- RhPCl2 (P3m1), sheet, 3 layers: r²SCAN+rVV10 cleavage energy Ecl 0.35 J/m^2
- zirconium(IV) selenide (P-6m2, no. 187), free-standing 2D crystal, 3-layer-thick film: r²SCAN+D3(BJ) cleavage energy Ecl 0.65 J/m^2
- HfVSnS6 (Cm, no. 8), free-standing 2D crystal, 1L nanosheet: PET-OMat-S+D3(BJ) (machine-learned potential) cleavage energy Ecl 0.41 J/m^2
- BiRhBr6 (C2, no. 5), free-standing 2D crystal, 2-layer-thick film: r²SCAN+D3(BJ) cleavage energy Ecl 0.19 J/m^2